Simulation summary

LuScS2Br2 [#25] was studied in r²SCAN+rVV10, where its heat of formation equals -2.2 eV/atom.
Within DFT (r2SCAN), YbAu3Ga7 [R-3c] is found to have an imaginary dielectric function ε_2 (interband only) at 0.5 eV of 89, an imaginary dielectric function ε_2 (interband only) at 0.75 eV of 52, an imaginary dielectric function ε_2 (interband only) at 1 eV of 45, an imaginary dielectric function ε_2 (interband only) at 1.25 eV of 45, an imaginary dielectric function ε_2 (interband only) at 1.5 eV of 44 and an imaginary dielectric function ε_2 (interband only) at 2 eV of 34.
intermetallic MgPd3Sn3 [#148] was studied in DFT (r2SCAN), where its mean imaginary part of the interband dielectric function from 800 to 2500 nm equals 13.
intermetallic Mg5Pd6Zn [#71] was studied in DFT (r2SCAN), where its hyperbolic spectral bandwidth Δ(ħω) equals 0.00 eV and its mean imaginary part of the interband dielectric function from 800 to 2500 nm equals 12.
Within DFT (r2SCAN), intermetallic Sc3Ni8Rh [#160] is found to have a bulk modulus of 167 GPa.
intermetallic YCo2Sn2 [#11] was studied in DFT (r2SCAN), where its principal EFG component V_zz at the Y site equals 3.20 ×10²¹ V/m² and its Y-site field-gradient asymmetry parameter equals 0.49.
Within DFT (r2SCAN), intermetallic Sr2Pd3InSn4 [#115] is found to have a reflectance (λ = 450 nm) of 45 %, a reflectance (λ = 550 nm) of 49 %, a reflectance (λ = 633 nm) of 55 % and a reflectance (λ = 650 nm) of 55 %.
Sc4GeSeS2 [#10] was studied in DFT (r2SCAN), where its average Bader charge of Sc equals 1.63 e, its average Bader charge of Ge equals -1.90 e, its average Bader charge of Se equals -1.45 e and its average Bader charge of S equals -1.58 e.
Within DFT (r2SCAN), Zn2In2F7 [C2/m] is found to have a bare conduction-electron plasma energy E_p of 2.16 eV, a minimum principal-axis bare plasma energy ħω_p,min of 0.63 eV, a lowest plasmon frequency of 1.80 eV, an interband absorption onset energy of 2.74 eV, an energy width of the transparent range above the plasmon of 0.94 eV and an absorptance averaged over the solar spectrum in the opaque limit of 77 %.
Within r²SCAN+U, the cesium titanium fluoride Cs3TiF6 [#71] is found to have a hull distance of 0.0 meV per atom and a ρ of 4.27 g/cm3.
the cesium plutonium bromide Cs4PuBr6 [#64] was studied in r²SCAN+U, where its hull distance equals 0.0 meV per atom and its ρ equals 4.32 g/cm3.
intermetallic Ti3Mn4Ga [#123] was studied in DFT (r2SCAN), where its principal EFG component V_zz at the Ga site equals -4.96 ×10²¹ V/m², its Ga-site field-gradient asymmetry parameter equals 0.00, its size of the Ga NMR quadrupolar coupling C_Q equals 20.5 MHz and its highest pure quadrupole resonance frequency of gallium equals 10.3 MHz.